| Formula | Space group | Case | Theory | Remark | Result | experiment |
|---|---|---|---|---|---|---|
| delafossite InCuO2 | - | - | LAK | - | theoretical electronic band gap 0.84 eV | - |
| tetragonal Ba4AuGa | No. 123 | - | PBEsol | - | ρλ along the c-axis 38.42 10⁻¹⁶ Ω m²; Poisson's ratio (Hill) 0.259; longitudinal sound velocity v_l (polycrystalline) 2.332 km s⁻¹; polycrystalline shear wave velocity 1.331 km s⁻¹; Debye temperature (elastic) 128.6 K | - |
| tetragonal ZrTiAgIn | No. 99 | - | LDA | - | density of states within about 0.2 eV of the Fermi energy 0.922 states/eV per atom; average band velocity magnitude at E_F 2.931 10⁵ m/s | - |
| tetragonal KLiCdS2 | No. 119 | - | LDA | without LO-TO splitting | top zone-centre optical mode 385 cm^-1 | - |
| B1 yttrium nitride | - | +1.5% uniaxial strain along [001] | GW (G0W0 from HSE06) | - | theoretical electronic band gap 1.13 eV | unstrained YN (Fm-3m): band gap = 1.5 eV |
| cubic LiAg2Al | No. 225 | on the lattice of YAg2Al | PBEsol | - | bulk resistivity at room temperature 20.2 μΩ-cm | - |
| cubic Cs2SrCaBr6 | No. 225 | - | r²SCAN | without LO-TO splitting | top zone-centre optical mode 209 cm^-1 | - |
| rhombohedral CsF3 (cesium trifluoride) | No. 166 | - | PBEsol | - | ε(0) 7.4 | - |
| monoclinic La3Bi6SbAs2 | No. 12 | +1% biaxial strain in the (010) plane | PET-OMat-S (machine-learned potential) | doubtful: it relaxed to a cell whose proportions differ from the given one's by over 8% | lowest zone-center optical phonon frequency (negative if imaginary) 16.98 cm^-1 | - |
| tetragonal Ti3Cu2 | No. 139 | at 8 GPa | LDA | - | density of states within about 0.2 eV of the Fermi energy 0.932 states/eV per atom | - |
| trigonal Hg2STe | No. 156 | - | Stillinger-Weber (force field) | - | lowest zone-center optical phonon frequency (negative if imaginary) 20.43 cm^-1 | - |
| MoN | P63/mmc | +2.4% biaxial strain in the (10-10) plane | PBEsol | without LO-TO splitting | top zone-centre optical mode 565 cm^-1 | - |
| orthorhombic LaYCo | No. 71 | at 4 GPa | HSE06 | - | theoretical electronic band gap 0.00 eV | - |
| trigonal SrRuIrS6 | No. 149 | - | WC | - | density of states within about 0.2 eV of the Fermi energy 0.538 states/eV per atom | - |
| Cu4BP | P4/mmm | on the lattice of Ni4BP | HSE06 | - | density of states within about 0.2 eV of the Fermi energy 0.304 states/eV per atom | - |
| trigonal V2TiSiC4 | No. 156 | - | GFN1-xTB (tight binding) | - | mean atomic volume 11.0 Å³/atom | - |
| stibnite Sb2S3 | Pnma | +1% uniaxial strain along [001] | PBEsol0 | - | theoretical minimum direct energy gap 2.719 eV | unstrained Sb2S3 (Pnma): smallest direct gap = 1.72 eV (single crystal, optical absorption) |
| orthorhombic Ga3AsS2 | No. 71 | - | r²SCAN | - | lowest zone-center optical phonon frequency (negative if imaginary) -34.34 cm^-1 | - |
| orthorhombic Mg3HfTi2Ir3Al3 | No. 44 | - | r²SCAN | doubtful | effective mass of electrons 0.90 mₑ | - |
| tetragonal SrAuIn2Ge | No. 107 | - | OFR2 | - | theoretical electronic band gap 0.00 eV | - |
| orthorhombic Ru2PtAl3 | No. 65 | at 3 GPa | HSE06 | - | theoretical electronic band gap 0.00 eV | - |
| tetragonal PoAl2S4 | No. 87 | - | TM | - | mean atomic volume 22.8 Å³/atom | - |
| monoclinic AuAs3O8 | No. 12 | - | PBEsol | - | effective mass of electrons 0.68 mₑ | - |
| Sr4ZrPb3O12 | P-1 | +0.8% biaxial strain in the (010) plane | HSE06 | - | theoretical electronic band gap 2.21 eV | - |